Relaxed structures from a DFT study of Ru(CO)4 adsorbed on Ru(0001) precovered with 7.9 NH per nm²

They can include metastable forms and reference structures, such as a clean host or a free molecule. Learned potentials proposed many of the starting structures, and made any amorphous part.

A slab (C4H8N8O4Ru65), relaxed in rev-vdW-DF2 with the first 32 atoms held:
89
Lattice="10.8425 0 0 -5.4212 9.3898 0 0 0 25" pbc="T T F"
Ru 0 1.565 6
Ru 2.711 1.565 6
Ru 5.421 1.565 6
Ru 8.132 1.565 6
Ru -1.355 3.912 6
Ru 1.355 3.912 6
Ru 4.066 3.912 6
Ru 6.777 3.912 6
Ru -2.711 6.26 6
Ru 0 6.26 6
Ru 2.711 6.26 6
Ru 5.421 6.26 6
Ru -4.066 8.607 6
Ru -1.355 8.607 6
Ru 1.355 8.607 6
Ru 4.066 8.607 6
Ru 1.355 0.783 8.138
Ru 4.066 0.783 8.138
Ru 6.777 0.783 8.138
Ru 9.487 0.783 8.138
Ru 0 3.13 8.138
Ru 2.711 3.13 8.138
Ru 5.421 3.13 8.138
Ru 8.132 3.13 8.138
Ru -1.355 5.477 8.138
Ru 1.355 5.477 8.138
Ru 4.066 5.477 8.138
Ru 6.777 5.477 8.138
Ru -2.711 7.825 8.138
Ru 0 7.825 8.138
Ru 2.711 7.825 8.138
Ru 5.421 7.825 8.138
Ru 1.338 3.91 10.218
Ru -2.721 6.289 10.229
Ru -1.377 8.603 10.225
Ru 4.08 8.619 10.224
Ru -0.017 1.589 10.257
Ru 2.718 1.577 10.28
Ru 5.401 1.582 10.268
Ru 8.151 1.564 10.262
Ru -1.325 3.892 10.264
Ru 4.073 3.897 10.271
Ru 6.78 3.928 10.276
Ru 0.014 6.259 10.26
Ru 2.702 6.26 10.273
Ru 5.441 6.264 10.29
Ru -4.046 8.585 10.269
Ru 1.353 8.59 10.258
Ru 6.797 0.789 12.311
Ru 4.092 5.495 12.341
Ru 9.452 0.788 12.43
Ru 4.073 0.857 12.429
Ru 2.767 3.117 12.447
Ru 8.107 3.075 12.419
Ru -1.404 5.482 12.393
Ru 1.369 5.543 12.433
Ru 0.067 7.801 12.431
Ru 2.647 7.788 12.411
Ru 5.4 7.804 12.437
Ru 1.339 0.794 12.452
Ru 0.003 3.171 12.537
Ru 6.724 5.488 12.494
Ru -2.687 7.85 12.531
Ru 5.431 3.12 12.675
N 3.973 8.567 13.638
N -0.033 1.568 13.683
N 1.465 3.99 13.67
N -2.676 6.245 13.7
N -4.098 8.615 13.681
N -1.225 8.685 13.651
N 3.971 2.303 13.795
C -1.41 3.965 13.783
N 1.361 7.045 13.761
C 6.844 2.127 14.109
C 5.449 4.85 14.126
O 6.775 0.954 14.52
O 4.396 5.39 14.534
H -0.075 1.556 14.71
H 1.475 4.017 14.697
H -2.571 6.287 14.725
H -4.124 8.612 14.709
H 3.955 8.556 14.666
H -1.192 8.71 14.678
H 3.961 2.294 14.824
Ru 7.046 3.911 14.772
H 1.4 7.069 14.787
O -1.579 4.024 15.033
C 6.477 3.653 16.543
O 6.058 3.412 17.602

A slab (C4H8N8O4Ru65), relaxed in rev-vdW-DF2 with the first 32 atoms held:
89
Lattice="10.8425 0 0 -5.4212 9.3898 0 0 0 25" pbc="T T F"
Ru 0 1.565 6
Ru 2.711 1.565 6
Ru 5.421 1.565 6
Ru 8.132 1.565 6
Ru -1.355 3.912 6
Ru 1.355 3.912 6
Ru 4.066 3.912 6
Ru 6.777 3.912 6
Ru -2.711 6.26 6
Ru 0 6.26 6
Ru 2.711 6.26 6
Ru 5.421 6.26 6
Ru -4.066 8.607 6
Ru -1.355 8.607 6
Ru 1.355 8.607 6
Ru 4.066 8.607 6
Ru 1.355 0.783 8.138
Ru 4.066 0.783 8.138
Ru 6.777 0.783 8.138
Ru 9.487 0.783 8.138
Ru 0 3.13 8.138
Ru 2.711 3.13 8.138
Ru 5.421 3.13 8.138
Ru 8.132 3.13 8.138
Ru -1.355 5.477 8.138
Ru 1.355 5.477 8.138
Ru 4.066 5.477 8.138
Ru 6.777 5.477 8.138
Ru -2.711 7.825 8.138
Ru 0 7.825 8.138
Ru 2.711 7.825 8.138
Ru 5.421 7.825 8.138
Ru 2.684 1.565 10.236
Ru 1.385 3.908 10.241
Ru 4.073 3.886 10.245
Ru -2.701 6.261 10.234
Ru 0.003 6.268 10.233
Ru -4.064 8.628 10.23
Ru 1.349 8.613 10.221
Ru 0.022 1.538 10.263
Ru 5.442 1.577 10.275
Ru 8.119 1.553 10.32
Ru -1.372 3.905 10.256
Ru 6.767 3.905 10.253
Ru 2.719 6.265 10.275
Ru 5.433 6.261 10.298
Ru -1.376 8.612 10.3
Ru 4.062 8.612 10.271
Ru -0.005 3.169 12.306
Ru -1.333 5.52 12.33
Ru 1.308 5.452 12.313
Ru -0.006 7.801 12.33
Ru 1.337 0.782 12.444
Ru 2.685 3.143 12.411
Ru 4.05 5.546 12.434
Ru 2.756 7.781 12.414
Ru 6.79 0.734 12.468
Ru 4.06 0.77 12.453
Ru 9.474 0.844 12.534
Ru 5.434 3.143 12.55
Ru 8.189 3.1 12.484
Ru 6.83 5.471 12.461
Ru -2.698 7.81 12.453
Ru 5.351 7.8 12.453
N 1.329 8.467 13.631
N 5.445 1.491 13.7
N 2.669 1.582 13.659
N 6.847 3.926 13.695
N 3.973 4.008 13.667
N -2.585 6.259 13.686
N -4.112 8.589 13.658
N 4.045 7.028 13.758
C 0.272 4.11 14.155
C 9.175 0.549 14.521
O 0.975 5.014 14.575
H 5.45 1.482 14.729
H 2.699 1.588 14.687
Ru -0.895 2.55 14.674
H 3.94 4.021 14.694
H 6.816 3.965 14.72
H -2.587 6.237 14.713
H 1.382 8.47 14.657
H -4.095 8.588 14.685
H 3.991 7.076 14.782
O 3.436 9.2 15.393
C 0.325 1.925 15.946
C 8.759 3.223 15.947
O 1.111 1.5 16.692
O 7.988 3.711 16.676

A slab (C4H8N8O4Ru65), relaxed in rev-vdW-DF2 with the first 32 atoms held:
89
Lattice="10.8425 0 0 -5.4212 9.3898 0 0 0 25" pbc="T T F"
Ru 0 1.565 6
Ru 2.711 1.565 6
Ru 5.421 1.565 6
Ru 8.132 1.565 6
Ru -1.355 3.912 6
Ru 1.355 3.912 6
Ru 4.066 3.912 6
Ru 6.777 3.912 6
Ru -2.711 6.26 6
Ru 0 6.26 6
Ru 2.711 6.26 6
Ru 5.421 6.26 6
Ru -4.066 8.607 6
Ru -1.355 8.607 6
Ru 1.355 8.607 6
Ru 4.066 8.607 6
Ru 1.355 0.783 8.138
Ru 4.066 0.783 8.138
Ru 6.777 0.783 8.138
Ru 9.487 0.783 8.138
Ru 0 3.13 8.138
Ru 2.711 3.13 8.138
Ru 5.421 3.13 8.138
Ru 8.132 3.13 8.138
Ru -1.355 5.477 8.138
Ru 1.355 5.477 8.138
Ru 4.066 5.477 8.138
Ru 6.777 5.477 8.138
Ru -2.711 7.825 8.138
Ru 0 7.825 8.138
Ru 2.711 7.825 8.138
Ru 5.421 7.825 8.138
Ru -1.362 3.91 10.248
Ru 1.395 3.906 10.236
Ru 4.068 3.887 10.24
Ru 6.766 3.913 10.232
Ru -2.7 6.275 10.24
Ru -4.061 8.619 10.233
Ru 1.349 8.623 10.235
Ru 0.017 1.541 10.251
Ru 2.698 1.559 10.259
Ru 5.434 1.569 10.301
Ru 8.117 1.555 10.307
Ru -0.017 6.268 10.282
Ru 2.711 6.268 10.266
Ru 5.412 6.271 10.262
Ru -1.358 8.594 10.272
Ru 4.071 8.619 10.267
Ru 0.015 3.117 12.251
Ru 1.331 5.454 12.326
Ru 6.829 5.477 12.309
Ru 2.676 3.138 12.426
Ru 8.129 3.146 12.412
Ru -1.323 5.432 12.423
Ru 4.043 5.552 12.425
Ru -0.006 7.775 12.434
Ru 2.772 7.796 12.409
Ru 5.36 7.793 12.43
Ru 1.326 0.789 12.451
Ru 6.809 0.777 12.481
Ru -2.718 7.744 12.468
Ru 4.065 0.774 12.595
Ru 9.499 0.909 12.578
Ru 5.438 3.168 12.556
N 1.413 8.513 13.637
N 2.602 1.62 13.706
N 5.507 1.572 13.747
N 3.966 4.021 13.669
N 6.867 4.059 13.674
N -1.357 8.446 13.711
N -4.132 8.548 13.651
N 4.055 7.04 13.752
C -0.106 4.685 14.037
C 9.352 0.643 14.485
O 0.87 5.323 14.483
Ru -1.062 2.989 14.602
H 2.576 1.645 14.734
H 3.926 4.041 14.696
H 6.823 4.102 14.696
H -1.345 8.412 14.738
H 1.443 8.488 14.665
H -4.144 8.561 14.678
H 5.54 1.574 14.775
H 4.021 7.086 14.777
O 9.192 0.015 15.472
C 0.31 2.544 15.773
C 8.58 3.332 16.026
O 1.205 2.241 16.457
O 7.843 3.615 16.884

A slab (C4H8N8O4Ru65), relaxed in rev-vdW-DF2 with the first 32 atoms held:
89
Lattice="10.8425 0 0 -5.4212 9.3898 0 0 0 25" pbc="T T F"
Ru 0 1.565 6
Ru 2.711 1.565 6
Ru 5.421 1.565 6
Ru 8.132 1.565 6
Ru -1.355 3.912 6
Ru 1.355 3.912 6
Ru 4.066 3.912 6
Ru 6.777 3.912 6
Ru -2.711 6.26 6
Ru 0 6.26 6
Ru 2.711 6.26 6
Ru 5.421 6.26 6
Ru -4.066 8.607 6
Ru -1.355 8.607 6
Ru 1.355 8.607 6
Ru 4.066 8.607 6
Ru 1.355 0.783 8.138
Ru 4.066 0.783 8.138
Ru 6.777 0.783 8.138
Ru 9.487 0.783 8.138
Ru 0 3.13 8.138
Ru 2.711 3.13 8.138
Ru 5.421 3.13 8.138
Ru 8.132 3.13 8.138
Ru -1.355 5.477 8.138
Ru 1.355 5.477 8.138
Ru 4.066 5.477 8.138
Ru 6.777 5.477 8.138
Ru -2.711 7.825 8.138
Ru 0 7.825 8.138
Ru 2.711 7.825 8.138
Ru 5.421 7.825 8.138
Ru -0.016 1.544 10.233
Ru -1.347 3.907 10.231
Ru 4.058 3.918 10.234
Ru 0.019 6.27 10.236
Ru 2.712 6.266 10.229
Ru 4.076 8.618 10.232
Ru 2.719 1.56 10.297
Ru 5.406 1.563 10.254
Ru 8.153 1.572 10.271
Ru 1.361 3.902 10.264
Ru 6.772 3.92 10.272
Ru -2.718 6.283 10.257
Ru 5.425 6.271 10.274
Ru -4.066 8.605 10.273
Ru -1.388 8.619 10.251
Ru 1.365 8.606 10.261
Ru 6.768 0.837 12.323
Ru -1.383 5.434 12.295
Ru 4.067 5.449 12.312
Ru 9.419 0.789 12.443
Ru 8.114 3.145 12.447
Ru -0.032 3.171 12.397
Ru 6.79 5.481 12.415
Ru 0.046 7.793 12.447
Ru 2.65 7.778 12.426
Ru 5.388 7.772 12.443
Ru 2.717 3.165 12.461
Ru 5.446 3.153 12.467
Ru 1.285 5.51 12.489
Ru -2.7 7.776 12.474
Ru 1.331 0.806 12.564
Ru 4.091 0.769 12.595
N 2.688 1.646 13.739
N 5.582 1.579 13.706
N -0.131 1.66 13.68
N 4.087 4.03 13.667
N -4.095 8.493 13.687
N -1.303 8.479 13.714
N 3.979 8.559 13.652
C 0.014 4.618 13.816
N 1.37 7.058 13.767
C 8.027 3.041 14.566
C 6.54 5.539 14.646
H 5.664 1.59 14.731
H -0.162 1.693 14.708
H 4.106 4.059 14.693
Ru -2.458 4.998 14.653
H -4.108 8.46 14.716
H -1.283 8.451 14.742
H 3.986 8.551 14.68
H 2.681 1.681 14.767
H 1.333 7.044 14.793
O -0.266 4.714 15.025
O 5.594 5.853 15.291
O 7.869 2.171 15.363
C -2.565 5.256 16.545
O -2.674 5.446 17.681

A slab (C4H8N8O4Ru65), relaxed in rev-vdW-DF2 with the first 32 atoms held:
89
Lattice="10.8425 0 0 -5.4212 9.3898 0 0 0 25" pbc="T T F"
Ru 0 1.565 6
Ru 2.711 1.565 6
Ru 5.421 1.565 6
Ru 8.132 1.565 6
Ru -1.355 3.912 6
Ru 1.355 3.912 6
Ru 4.066 3.912 6
Ru 6.777 3.912 6
Ru -2.711 6.26 6
Ru 0 6.26 6
Ru 2.711 6.26 6
Ru 5.421 6.26 6
Ru -4.066 8.607 6
Ru -1.355 8.607 6
Ru 1.355 8.607 6
Ru 4.066 8.607 6
Ru 1.355 0.783 8.138
Ru 4.066 0.783 8.138
Ru 6.777 0.783 8.138
Ru 9.487 0.783 8.138
Ru 0 3.13 8.138
Ru 2.711 3.13 8.138
Ru 5.421 3.13 8.138
Ru 8.132 3.13 8.138
Ru -1.355 5.477 8.138
Ru 1.355 5.477 8.138
Ru 4.066 5.477 8.138
Ru 6.777 5.477 8.138
Ru -2.711 7.825 8.138
Ru 0 7.825 8.138
Ru 2.711 7.825 8.138
Ru 5.421 7.825 8.138
Ru 2.721 1.579 10.248
Ru 1.353 3.901 10.231
Ru -2.717 6.281 10.229
Ru -1.371 8.619 10.235
Ru 1.354 8.59 10.245
Ru 4.079 8.619 10.224
Ru -0.014 1.575 10.276
Ru 5.396 1.575 10.271
Ru 8.157 1.552 10.258
Ru -1.334 3.898 10.266
Ru 4.062 3.896 10.271
Ru 6.779 3.929 10.286
Ru 0.008 6.256 10.26
Ru 2.703 6.265 10.261
Ru 5.435 6.278 10.285
Ru -4.058 8.597 10.287
Ru 6.767 0.801 12.309
Ru 4.084 5.461 12.327
Ru 4.09 0.822 12.412
Ru 9.458 0.797 12.437
Ru 8.109 3.075 12.4
Ru 2.749 3.159 12.431
Ru -1.413 5.481 12.402
Ru 1.37 5.553 12.425
Ru 0.073 7.799 12.422
Ru 2.649 7.795 12.401
Ru 5.405 7.81 12.438
Ru 5.46 3.141 12.477
Ru 6.718 5.493 12.501
Ru -2.694 7.824 12.54
Ru 1.357 0.809 12.596
Ru -0.023 3.18 12.555
N 3.973 8.57 13.628
N -0.1 1.594 13.734
N 2.848 1.654 13.707
N 1.452 4.026 13.673
N -2.686 6.228 13.712
N -4.112 8.549 13.722
N -1.207 8.656 13.65
C -1.453 3.958 13.786
N 1.368 7.051 13.754
C 6.682 2.059 14.117
C 5.394 4.836 14.097
O 6.66 0.895 14.537
O 4.347 5.371 14.518
H 2.893 1.679 14.734
Ru 6.947 3.838 14.732
H 1.477 4.061 14.7
H -2.584 6.257 14.736
H -4.117 8.509 14.75
H 3.963 8.561 14.656
H -1.16 8.687 14.677
H -0.162 1.615 14.761
H 1.399 7.07 14.78
O -1.672 3.997 15.029
C 6.398 3.6 16.512
O 5.999 3.374 17.582

A slab (C4H8N8O4Ru65), relaxed in rev-vdW-DF2 with the first 32 atoms held:
89
Lattice="10.8425 0 0 -5.4212 9.3898 0 0 0 25" pbc="T T F"
Ru 0 1.565 6
Ru 2.711 1.565 6
Ru 5.421 1.565 6
Ru 8.132 1.565 6
Ru -1.355 3.912 6
Ru 1.355 3.912 6
Ru 4.066 3.912 6
Ru 6.777 3.912 6
Ru -2.711 6.26 6
Ru 0 6.26 6
Ru 2.711 6.26 6
Ru 5.421 6.26 6
Ru -4.066 8.607 6
Ru -1.355 8.607 6
Ru 1.355 8.607 6
Ru 4.066 8.607 6
Ru 1.355 0.783 8.138
Ru 4.066 0.783 8.138
Ru 6.777 0.783 8.138
Ru 9.487 0.783 8.138
Ru 0 3.13 8.138
Ru 2.711 3.13 8.138
Ru 5.421 3.13 8.138
Ru 8.132 3.13 8.138
Ru -1.355 5.477 8.138
Ru 1.355 5.477 8.138
Ru 4.066 5.477 8.138
Ru 6.777 5.477 8.138
Ru -2.711 7.825 8.138
Ru 0 7.825 8.138
Ru 2.711 7.825 8.138
Ru 5.421 7.825 8.138
Ru 0.004 1.583 10.212
Ru 5.424 1.583 10.211
Ru 0.004 6.278 10.211
Ru 5.424 6.278 10.209
Ru 2.712 1.544 10.278
Ru 8.132 1.543 10.274
Ru -1.324 3.918 10.266
Ru 1.327 3.919 10.273
Ru 4.096 3.917 10.267
Ru 6.748 3.917 10.269
Ru -2.709 6.239 10.275
Ru 2.711 6.238 10.277
Ru -4.094 8.613 10.272
Ru -1.325 8.613 10.268
Ru 1.327 8.612 10.27
Ru 4.095 8.612 10.266
Ru 2.712 3.217 12.339
Ru 8.134 3.216 12.334
Ru -2.709 7.911 12.338
Ru 2.712 7.912 12.338
Ru -0.003 3.045 12.372
Ru 5.418 3.043 12.369
Ru -0.004 7.738 12.37
Ru 5.418 7.745 12.37
Ru 1.391 0.73 12.479
Ru 4.029 0.73 12.478
Ru 6.813 0.73 12.477
Ru 9.45 0.732 12.47
Ru -1.392 5.428 12.474
Ru 1.39 5.426 12.485
Ru 4.029 5.424 12.468
Ru 6.814 5.423 12.464
N -0.002 1.552 13.681
N 5.423 1.553 13.68
N 5.424 6.25 13.66
N -0.004 6.251 13.687
N 2.719 4.63 13.783
N 8.129 4.625 13.772
N -2.71 9.319 13.783
N 2.714 9.323 13.778
H -0.011 1.51 14.706
H 5.44 1.565 14.706
H 5.45 6.213 14.717
H -0.027 6.253 14.713
H 2.743 4.639 14.808
H 8.115 4.632 14.797
H -2.7 9.31 14.808
H 2.738 9.324 14.803
O 5.047 8.96 16.181
O 6.169 3.128 16.405
C 5.467 7.939 16.535
C -2.927 6.551 16.626
O -1.798 6.813 16.567
C 6.179 4.257 16.661
Ru 6.063 6.161 16.953
C 4.776 5.956 18.363
O 4.106 5.861 19.299

A slab (H8N8Ru64), relaxed in rev-vdW-DF2 with the first 32 atoms held:
80
Lattice="10.8425 0 0 -5.4212 9.3898 0 0 0 25" pbc="T T F"
Ru 0 1.565 6
Ru 2.711 1.565 6
Ru 5.421 1.565 6
Ru 8.132 1.565 6
Ru -1.355 3.912 6
Ru 1.355 3.912 6
Ru 4.066 3.912 6
Ru 6.777 3.912 6
Ru -2.711 6.26 6
Ru 0 6.26 6
Ru 2.711 6.26 6
Ru 5.421 6.26 6
Ru -4.066 8.607 6
Ru -1.355 8.607 6
Ru 1.355 8.607 6
Ru 4.066 8.607 6
Ru 1.355 0.783 8.138
Ru 4.066 0.783 8.138
Ru 6.777 0.783 8.138
Ru 9.487 0.783 8.138
Ru 0 3.13 8.138
Ru 2.711 3.13 8.138
Ru 5.421 3.13 8.138
Ru 8.132 3.13 8.138
Ru -1.355 5.477 8.138
Ru 1.355 5.477 8.138
Ru 4.066 5.477 8.138
Ru 6.777 5.477 8.138
Ru -2.711 7.825 8.138
Ru 0 7.825 8.138
Ru 2.711 7.825 8.138
Ru 5.421 7.825 8.138
Ru 1.334 3.899 10.218
Ru 6.786 3.924 10.246
Ru -1.375 8.596 10.235
Ru 4.084 8.619 10.235
Ru -0.004 1.583 10.257
Ru 2.709 1.564 10.306
Ru 5.415 1.56 10.268
Ru 8.143 1.553 10.262
Ru -1.331 3.89 10.271
Ru 4.067 3.906 10.261
Ru -2.712 6.281 10.26
Ru 0.011 6.261 10.263
Ru 2.707 6.251 10.277
Ru 5.429 6.267 10.27
Ru -4.049 8.587 10.278
Ru 1.356 8.604 10.273
Ru 6.821 0.845 12.319
Ru 8.112 3.093 12.303
Ru 4.156 5.475 12.322
Ru 5.405 3.114 12.382
Ru -1.369 5.415 12.359
Ru 6.713 5.427 12.39
Ru 1.346 5.534 12.441
Ru 0.075 7.805 12.443
Ru 2.65 7.777 12.443
Ru 1.344 0.77 12.471
Ru 9.421 0.812 12.47
Ru 4.094 0.858 12.458
Ru 2.792 3.119 12.465
Ru -0.009 3.177 12.458
Ru 5.401 7.777 12.472
Ru -2.698 7.8 12.552
N -0.054 1.619 13.67
N 1.411 3.964 13.659
N -2.715 6.057 13.655
N -4.092 8.591 13.711
N 3.977 8.571 13.662
N -1.238 8.659 13.667
N 4.136 2.394 13.779
N 1.352 7.029 13.781
H -0.041 1.607 14.697
H 1.407 3.968 14.686
H -2.735 6.027 14.68
H -4.124 8.587 14.739
H 3.974 8.566 14.689
H -1.211 8.654 14.694
H 4.144 2.396 14.804
H 1.363 7.04 14.807
